Computed values

We ran rVV10 on a neutral Li interstitial in α-SnS (Pnma) (32-atom cell) and found that its maximum change in position of a host atom is 0.506 Å.